First-principles data

According to transition-state theory on ωB97M-V//PBE0-D3(BJ), the gas-phase reaction Mo(NEtMe)5 → Mo(NHMe)(NEtMe)4 + C2H4 (remark: not checked against measurements) has a log10 of the high-pressure rate constant in s⁻¹ (200 °C) of -17.7, a log10 of the high-pressure rate constant in s⁻¹ (300 °C) of -12.4 and a log10 of the high-pressure rate constant in s⁻¹ (400 °C) of -8.6. According to HSE06-D3//r2SCAN+rVV10, NH$_3$ adsorption complex on hydroxylated α-Al$_2$O$_3$(0001) (5.1 terminal OH/nm², 5.1 bridging OH/nm²) (coverage 0.73 per nm², reacted: NH4 (with H from the surface, unbound)) (remark: not checked against measurements; other products may be lower) has a reactive adsorption energy from the gas (negative if exothermic) of -1.85 eV. At the HSE06 on r2SCAN geometries level, an In atom (bonded to 5 O at 2.06 to 2.27 Å) in InGaZnO$_4$ (amorphous) (sample 6, generated by quenching, no defect introduced) (remark: such values missed their lab check, which had only other elements; a learned potential made the glass) shows a quadrupole coupling C_Q of ¹¹⁵In of -189 MHz. At the ωB97M-V//ωB97X-D3(BJ) level, the gas-phase dissociation SiPh(OMe)⁺ → Si(OMe)⁺ + Ph (remark: not checked against measurements) shows a dissociation energy at 0 K of 2.04 eV. According to HSE06-D3(BJ)//r2SCAN+rVV10, the etch step (*O)SiF3 + CH3F(g) → *OCH3 + SiF4(g) (CH3F breaking the last Si-O back bond; once the site has reacted with 2 HF) on single-silanol-terminated (101) surface of α-cristobalite SiO$_2$ with a hydroxyl density of 4.9 nm⁻² (A$_{cell}$ = 1.63 nm²) (remark: r2SCAN+rVV10 missed its lab check on barriers; a higher saddle may lie on the way; the saddle covers only a later part of the step) has an activation barrier (from the adsorbed state) of 2.82 eV and a transition-state energy (relative to the separated reactants) of 2.49 eV. According to ωB97M-V//ωB97X-D3(BJ), gaseous SnMe2(iPr) (name: isopropyldimethyltin) has a change in the cation's energy on relaxing from the neutral's geometry of -0.86 eV and a change in the anion's energy on relaxing from the neutral's geometry of -0.58 eV. At the hybrid DFT (HSE06) level, a C dangling bond (backed by three Si) with added F near the interface of nitrided SiO2 on the polar faces of 4H-SiC (1.0 Å into the 4H-SiC from interface 2, the C face, (000-1), of 4H-SiC against nitrided SiO2) (remark: one site in one model; the site was built around H, so may be tight; a lower structure may be missing; not checked against measurements) shows a binding energy (positive if bound) relative to interstitial F 7.3 Å into the 4H-SiC (Fermi level at the VBM of 4H-SiC) of 3.41 eV, a binding energy (positive if bound) relative to interstitial F 7.3 Å into the 4H-SiC (Fermi level at mid-gap of 4H-SiC) of 3.91 eV and a binding energy (positive if bound) relative to interstitial F 7.3 Å into the 4H-SiC (Fermi level at the CBM of 4H-SiC) of 0.92 eV. According to HISS, Cd on Si's site in 4H-SiC (P63mc) (on the hexagonal site of Si, net spin 1 μB at charge -1 and 0 μB at charge -2) (remark: such values missed their lab check) has a relaxation energy (charge -1, from the geometry of charge -2) of 0.37 eV, a Huang Rhys factor (charge -1, from the geometry of charge -2) of 5.9, an effective phonon energy (charge -1, along the -1/-2 configuration coordinate) of 54 meV, a relaxation energy (charge -2, from the geometry of charge -1) of 0.41 eV, a Huang Rhys factor (charge -2, from the geometry of charge -1) of 6.1 and an effective phonon energy (charge -2, along the -1/-2 configuration coordinate) of 60 meV. According to ωB97M-V//r2SCAN+rVV10, the reaction PH2C(CH3)3(g) → PHC(CH3)3* + H* (dissociative adsorption; PHC(CH3)3 goes to the In atom and H to the P atom) at the two atoms of one dimer (bare In and bare P) on adsorbate-free InP(001) in the 2×4 mixed-dimer structure (in-plane supercell area 2.77 nm²) (remark: r2SCAN+rVV10 missed its lab check on barriers) has an activation barrier (from the adsorbed state) of 1.43 eV, a transition-state energy (relative to the separated reactants) of 0.39 eV and a reverse barrier of 1.30 eV. At the harmonic transition-state theory on optB88-vdW//rev-vdW-DF2 level, Zn(C$_2$H$_5$)$_2$F* dissociation into Zn(C$_2$H$_5$)F* and C$_2$H$_5$* on Ru(0001) (remark: the same calculation in rev-vdW-DF2 missed its lab check on barriers) shows a log10 of the forward rate constant in s⁻¹ (200 °C) of 12.5, a log10 of the forward rate constant in s⁻¹ (300 °C) of 12.6, a log10 of the forward rate constant in s⁻¹ (400 °C) of 12.6 and a log10 of the backward rate constant in s⁻¹ (300 °C, per site at unit coverages) of 7.0. At the r2SCAN+rVV10 level, polar orthorhombic (Pca21) Hf$_{0.5}$Zr$_{0.5}$O$_2$ with Gd on 6.25% of the cation sites and compensating vacancies on 1.56% of the O sites ((001) thin film under 0% biaxial strain, one quasirandom Hf$_{15}$Zr$_{15}$Gd$_2$O$_{63}$ supercell) shows a mean Born effective charge of Gd of 4.03 e, a mean Born effective charge of Hf of 5.22 e, a mean Born effective charge of Zr of 5.29 e and a mean Born effective charge of O of -2.63 e. According to RPBE on rescaled PBEsol geometries, the Ru impurity on the (110) surface of Mo (Im$\bar{3}$m, no. 229) (surface: vicinal (5 4 $\bar{1}$) (no reconstruction), step-edge direction: [1$\bar{1}$1], terrace width: 11.5 Å, coverage: 1 Ru per 8.1 Å of step) (remark: not checked against measurements) has a binding energy to the step (from its best terrace site to its best step site, positive if it gathers at steps) of 0.20 eV, a change in the step energy per length (on moving the Ru from the terrace to the step) of -24 meV/Å, a log10 of the ratio of its best step site's occupancy to its best terrace site's (dilute Boltzmann estimate at 25 °C) of 3.3, a log10 of the ratio of its best step site's occupancy to its best terrace site's (dilute Boltzmann estimate at 200 °C) of 2.1 and a log10 of the ratio of its best step site's occupancy to its best terrace site's (dilute Boltzmann estimate at 400 °C) of 1.5. At the RPBE//rev-vdW-DF2 level, CH$_3$NH$_2$* → CH$_2$NH$_2$* + H* on the Mo/N-terminated β-Mo$_2$N(001) surface (remark: not checked against measurements; the program warned about an electronic state) shows a reaction energy (each species adsorbed separately) of 0.17 eV. According to optB88-vdW//rev-vdW-DF2, Al(N(CH$_3$)$_2$)2* + CoCl$_2$* → Al(N(CH$_3$)$_2$)2Cl* + CoCl* on the Al/Co-terminated CoAl(110) surface (remark: the same calculation in rev-vdW-DF2 missed its lab check; a lower minimum lies just before the saddle) has an activation barrier from the separately adsorbed reactants of 0.42 eV. At the ωB97M-V//PBE0-D3(BJ) level, the gas-phase reaction Hf(MeCp)2Me(OMe) + NH3 → Hf(MeCp)2(NH2)(OMe) + CH4 (remark: not checked against measurements) shows a reaction enthalpy at 298 K of -89.4 kJ/mol, a Gibbs energy of reaction at 298 K and 1 bar of -86 kJ/mol, a Gibbs energy of reaction at 500 K and 1 bar of -84 kJ/mol and a Gibbs energy of reaction at 700 K and 1 bar of -82 kJ/mol. According to HSE06+rVV10 on r2SCAN+rVV10 geometries, one Cu atom on free-standing monolayer 1T-ZrS2 with one S vacancy in the upper face (remark: not checked against measurements) has a barrier to pass through the sheet from where it lands (from above) of 1.50 eV and a barrier to pass through the sheet from where it lands (from below) of 1.08 eV.